Crystal, Case, Functional, Remark, O 1s XPS peak position on a binding-energy scale zeroed at the adsorbate-free surface's vacuum level and calibrated with one measured line [eV], O 1s binding energy shift relative to the substrate peak [eV]
amorphous Al2O3 surface at a coverage of 7.2 OH per nm², "O atom (bonded to C, and to Al of the surface; accepting an H bond from O) of intact adsorbed acetylacetone (enol), areal coverage of 0.90 per square nanometer", PBEsol ΔSCF on r2SCAN+rVV10 geometries, "one small patch, and a learned potential made the glass; the surface is metastable, as it has a lower form", 537.97, 1.93
"dehydrated a-SiO2 (strained, exposed Si sites, 1.4 free OH nm⁻²)", "surface O atom (bonded to Si, and to W of the adsorbate; 0.8 Å below the adsorbate-free surface's top heavy atom) beside reacted WF6 (split into F5W (on O) and F (on Si)), areal coverage of 0.69 per square nanometer", HSE06 ΔSCF on r2SCAN+rVV10 geometries, "its lab check passed, but had no case like this; one small patch, and a learned potential made the glass; the surface is metastable, as it has a lower form; other products may be lower", 538.62, 0.46